DFT results

A Co-for-Si substitution (Co_{Si}) in 3C-silicon carbide (3C polytype, charge -1, spin 2, about D2d symmetry, nucleus: Co with 4 C at 1.99 Å, part of the defect and with the most spin) was studied in r2SCAN on HSE06 geometries (remark: transition-metal guests' couplings missed their lab check; the orbital term is left out, and may be large; in a test radical the isotropic part was over 25% off the all-electron value), where its isotropic HFC a_iso for cobalt-59 equals -62.8 MHz and its anisotropic ⁵⁹Co hyperfine parameter b (A∥ = a + 2b) equals 36.6 MHz.
Interstitial Co in zinc-blende SiGe (F-43m) (an ordered alloy, charge +1, spin 1, about Td symmetry, nucleus: Co with 4 Si at 2.45 to 2.46 Å and 6 Ge at 2.80 to 2.81 Å, part of the defect and with the most spin) was studied in r2SCAN on HSE06 geometries (remark: transition-metal guests' couplings missed their lab check; the orbital term is left out, and may be large; in a test radical the isotropic part was over 25% off the all-electron value), where its isotropic HFC a_iso for cobalt-59 equals -90.7 MHz and its anisotropic ⁵⁹Co hyperfine parameter b (A∥ = a + 2b) equals 0.00 MHz.